First-principles data

[GGA-PBEsol] cubic ordered HgTe₀.₇₅S₀.₂₅ [P4̄3m]: average volume per atom = 32.2 Å^3/atom
[HSEsol] tetragonal Mg₂NiAu₄ [I4/mmm]: average volume per atom = 16.9 Å^3/atom